Calculated properties

With HSE06@PBE, we obtain for the Pb₂CdS₃(100) surface in Immm, orthorhombic (film 8.0 angstroms in thickness) a conduction band minimum below the vacuum level of 3.07 eV.
Calculations on the SrMgZn₂F₈(100) surface in Cmmm, orthorhombic (film 10.1 angstroms in thickness) with HLE17 yield a conduction band minimum below the vacuum level of 5.15 eV.
Calculations on the (110) surface of pyrite-type MgTe2 in Pa-3 (5.0 Å film) with HSE06@PBE yield a conduction band minimum below the vacuum level of 3.70 eV.
Calculations on a sheet of Mo₂S₂SeTe with HISS (remark: doubtful) yield a conduction band minimum below the vacuum level of 3.54 eV.
With HSE03, we obtain for the GaVO₄(110) surface in Cmcm, orthorhombic (film 9.2 angstroms in thickness) a conduction band minimum below the vacuum level of 3.35 eV.
With PBEsol, we obtain for the ordered InP₀.₅Sb₀.₅(110) surface in I-42d, tetragonal (film 4.4 angstroms in thickness) a conduction band minimum below the vacuum level of 3.65 eV.
Calculations on the KGaH₂(001) surface in Cmcm, orthorhombic (film 18.0 angstroms in thickness) with r²SCAN-L yield a conduction band minimum below the vacuum level of 2.63 eV.
With HISS, we obtain for the scheelite LuPO₄(001) surface (film 11.0 angstroms in thickness) a conduction band minimum below the vacuum level of 1.55 eV.
With r2SCAN, we obtain for the ordered Cd₀.₂₅Hg₀.₇₅Te(11-20) surface in R3m, rhombohedral (film 9.2 angstroms in thickness) (remark: doubtful: the cells may differ in a second way, such as a distortion that only some of them made, so their differences needn't come from the stated change) a conduction band minimum below the vacuum level of 4.10 eV.
Calculations on the Na₃LiWO₅(001) surface in P-1, triclinic (film 14.1 angstroms in thickness) with PBEsol yield a conduction band minimum below the vacuum level of 1.28 eV.
Calculations on the Cd₃Zn₂SSe₄(11-20) surface in R3m, rhombohedral (film 6.2 angstroms in thickness) with PBEsol yield a conduction band minimum below the vacuum level of 4.04 eV.
With r2SCAN, we obtain for the (100) surface of In2SeS in Pmn21 (10.1 Å film) a conduction band minimum below the vacuum level of 4.25 eV.